DFT results

Compound; Space group; System; Theory; Remark; Result
CuCo; -; thin film exposing the (11-20) face, approximately 7 Å thick, with Ru on the outermost Co sites; PBE; -; "density of states within about 0.2 eV of the Fermi level 0.968 states/eV per atom; spin polarisation near the Fermi level -39.69 %; largest spin moment on one atom 1.719 μB"
MgAgAs-type SnAuLu; -; (110) slab, film 7.1 angstroms in thickness; PBE; -; density of states within about 0.2 eV of the Fermi level 0.954 states/eV per atom
SnGaMn; P4/nmm; -; LDA; -; "density of states within about 0.2 eV of the Fermi level 0.737 states/eV per atom; spin polarisation near the Fermi level -63.64 %; largest spin moment on one atom 1.610 μB"
L12 Pd3La; Pm-3m; (111) slab, film 9.6 angstroms in thickness; r2SCAN; -; density of states within about 0.2 eV of the Fermi level 0.343 states/eV per atom
GaNi2Sb; Pmn21; (100) slab, film 5.4 angstroms in thickness; PBEsol; -; density of states within about 0.2 eV of the Fermi level 0.661 states/eV per atom
tetragonal lanthanum dicarbide; I4/mmm; -; PBEsol; -; "density of states within about 0.2 eV of the Fermi level 0.331 states/eV per atom; mean Fermi velocity 7.471 10⁵ m/s"
B2 CoHf; Pm-3m; (110) slab, film 13.2 angstroms in thickness; rev-vdW-DF2; not the ground state; "density of states within about 0.2 eV of the Fermi level 0.838 states/eV per atom; spin polarisation near the Fermi level 2.71 %; largest spin moment on one atom 0.583 μB"
Li3Al2; R-3m; (0001) surface, 14.0 Å film; optB88-vdW; -; density of states within about 0.2 eV of the Fermi level 0.430 states/eV per atom
gamma′-Co3Ta; -; (111) slab, film 6.2 angstroms in thickness; PBEsol; -; density of states within about 0.2 eV of the Fermi level 1.767 states/eV per atom
Ti2HfCN2; P-3m1; -; WC; -; density of states within about 0.2 eV of the Fermi level 0.318 states/eV per atom
Ti2WZrC4; R-3m; (11-20) slab, film 7.8 angstroms in thickness; PBEsol; -; density of states within about 0.2 eV of the Fermi level 0.336 states/eV per atom
BaSn5; -; (11-20) film, about 8 Å thick; LDA; doubtful; density of states within about 0.2 eV of the Fermi level 0.700 states/eV per atom
D022-TiGa3; I4/mmm; (100) surface, 7.5 Å film; PBEsol; -; density of states within about 0.2 eV of the Fermi level 0.725 states/eV per atom
ZnBeCaGe2; P4/nmm; (100) slab, film 6.1 angstroms in thickness; PBE; -; density of states within about 0.2 eV of the Fermi level 0.424 states/eV per atom
GeSi3C3Sn; P3m1; -; r²SCAN+SOC; -; density of states within about 0.2 eV of the Fermi level 0.121 states/eV per atom
MoWN; I-4m2; -; rSCAN; -; density of states within about 0.2 eV of the Fermi level 0.611 states/eV per atom
PdSi (palladium monosilicide); -; thin film exposing the (100) face, approximately 11 Å thick, with Ge on the outermost Si sites; PBE; -; density of states within about 0.2 eV of the Fermi level 0.475 states/eV per atom
rock-salt lanthanum antimonide; -; (110) slab, film 6.8 angstroms in thickness; PBEsol; -; density of states within about 0.2 eV of the Fermi level 0.562 states/eV per atom
BaSi (barium monosilicide); Cmcm; -; PBEsol; -; density of states within about 0.2 eV of the Fermi level 0.360 states/eV per atom
Cu2Co; C2/m; (100) slab, film 12.2 angstroms in thickness; PBEsol; -; "density of states within about 0.2 eV of the Fermi level 1.048 states/eV per atom; spin polarisation near the Fermi level -64.27 %; largest spin moment on one atom 1.597 μB"
GaSb (gallium antimonide); I-4m2; (100) slab, film 10.9 angstroms in thickness; LDA; -; density of states within about 0.2 eV of the Fermi level 0.368 states/eV per atom
PdTeSe; P3m1; (11-20) slab, film 7.8 angstroms in thickness; PBEsol; -; density of states within about 0.2 eV of the Fermi level 0.548 states/eV per atom
NiPdGe2; Pmc21; (010) slab, film 18.0 angstroms in thickness; PBEsol; -; density of states within about 0.2 eV of the Fermi level 0.416 states/eV per atom
Hf2TiC3; P-3m1; (10-10) surface, 8.4 Å film; r2SCAN; -; density of states within about 0.2 eV of the Fermi level 0.494 states/eV per atom